zirconium(0001)/monolayer h-BN contact by r2SCAN+rVV10 with HSE06 band edges → n-type SBH 1.822 eV, p-type SBH 3.799 eV
Cu₃Se₂/silicon(111) Schottky junction by r2SCAN with HSE06 band edges (remark: this method failed its lab check) → n-type SBH 0.65 eV, p-type SBH 0.47 eV
P63/mmc Lu(10-11) on P42/mnm SnO2(110) by r2SCAN+rVV10 with HSE06 band edges (remark: this method failed a lab check: a barrier's change between two metals on one substrate) → n-type SBH -0.78 eV, p-type SBH 3.63 eV
platinum silicide/Ga₂AsP(001) Schottky junction by r2SCAN with HSE06 band edges (remark: this method failed a lab check: a barrier's change between two contacts on one III–V crystal; this method failed a lab check: a barrier's change between two nitrides or other such compounds on Si or Ge) → n-type SBH 1.17 eV, p-type SBH 0.64 eV
titanium disulfide (0001) contacted by yttrium monosilicide (010) by r2SCAN+rVV10 with HSE06 band edges (remark: this method failed a lab check: a barrier's change between two metals on one substrate) → n-type SBH 0.25 eV, p-type SBH 0.37 eV
P-3m1 Sc2C(01-11) on P42/mnm SnO2(100) by r2SCAN+rVV10 with HSE06 band edges (remark: this method failed a lab check: a barrier's change between two metals on one substrate) → n-type SBH -0.76 eV, p-type SBH 3.61 eV
cadmium telluride (110) contacted by LuIr₂(111) by r2SCAN+rVV10 with HSE06 band edges (remark: this method failed a lab check: a barrier's change between two metals on one substrate) → n-type SBH -0.06 eV, p-type SBH 1.35 eV
platinum ditelluride/monolayer germanium selenide contact by r2SCAN+rVV10 with HSE06 band edges (remark: this method failed a lab check: a barrier's change between two contacts, against spectra) → n-type SBH 1.077 eV, p-type SBH 0.793 eV
terbium/cadmium sulfide (101̄0) Schottky junction by r2SCAN with HSE06 band edges (remark: this method failed a lab check: a barrier's change between two contacts on one III–V crystal; this method failed a lab check: a barrier's change between two nitrides or other such compounds on Si or Ge; 4f levels left out) → n-type SBH -0.37 eV, p-type SBH 2.53 eV
ferroelectric orthorhombic hafnium oxide (110) contacted by TmAu(110) by r2SCAN+rVV10 with HSE06 band edges (remark: this method failed a lab check: a barrier's change between two metals on one substrate; 4f levels left out) → n-type SBH 1.63 eV, p-type SBH 4.41 eV
KLaTe₂(101̄4) contacted by lanthanum bismuthide (100) by r2SCAN+rVV10 with HSE06 band edges (remark: this method failed a lab check: a barrier's change between two metals on one substrate) → n-type SBH 0.59 eV, p-type SBH 1.37 eV
Ru(0001) on Ga2O3(0001) (corundum structure) by r2SCAN+rVV10 with HSE06 band edges → n-type SBH 1.53 eV
thallium hexachloroplatinate (110) contacted by TaIr₃(110) by r2SCAN+rVV10 with HSE06 band edges (remark: this method failed a lab check: a barrier's change between two metals on one substrate) → n-type SBH 0.27 eV, p-type SBH 2.30 eV
CoGa₃/aluminum nitride (0001̄) Schottky junction by r2SCAN with HSE06 band edges (remark: this method failed its lab check) → n-type SBH 2.91 eV, p-type SBH 2.70 eV
V(110) on Y2SiO5(001) (X2 oxyorthosilicate structure) by r2SCAN+rVV10 with HSE06 band edges → n-type SBH 2.13 eV
trigonal silicon nitride (101̄0) contacted by tantalum carbide (100) by r2SCAN+rVV10 with HSE06 band edges (remark: this method failed a lab check: a barrier's change between two metals on one substrate) → n-type SBH 3.44 eV, p-type SBH 2.71 eV
Ni4B3 on Ge(001) by r2SCAN with HSE06 band edges (remark: this method failed its lab check) → n-type SBH 0.36 eV, p-type SBH 0.29 eV
YB12 on Ga2AsP(001) by r2SCAN with HSE06 band edges (remark: this method failed its lab check) → n-type SBH 0.78 eV, p-type SBH 1.02 eV
VPd₂/aluminum nitride (101̄0) Schottky junction by r2SCAN with HSE06 band edges (remark: this method failed its lab check) → n-type SBH 3.04 eV, p-type SBH 2.57 eV
strontium/AlGaSb₂(110) Schottky junction by r2SCAN with HSE06 band edges (remark: this method failed a lab check: a barrier's change between two contacts on one III–V crystal; this method failed a lab check: a barrier's change between two nitrides or other such compounds on Si or Ge) → n-type SBH 0.34 eV, p-type SBH 0.51 eV
osmium diantimonide (101) contacted by FeNi₃(100) by r2SCAN+rVV10 with HSE06 band edges (remark: this method failed a lab check: a barrier's change between two metals on one substrate) → n-type SBH 0.36 eV, p-type SBH 0.53 eV
Al(001) on HfO2(001) (tetragonal zirconia structure) by r2SCAN+rVV10 with HSE06 band edges → n-type SBH 1.38 eV; vs experimental value: Al on HfO2: Schottky barrier for electrons 2.3 eV (film, zero-field, Al/HfO2/SiO2/Si stack, internal photoemission)
magnesium niobate (100) contacted by zirconium(0001) by r2SCAN+rVV10 with HSE06 band edges (remark: this method failed a lab check: a barrier's change between two metals on one substrate) → n-type SBH 0.89 eV, p-type SBH 4.29 eV
zinc germanium phosphide (110) contacted by bismuth(0001) by r2SCAN+rVV10 with HSE06 band edges (remark: this method failed a lab check: a barrier's change between two metals on one substrate) → n-type SBH 1.31 eV, p-type SBH 0.56 eV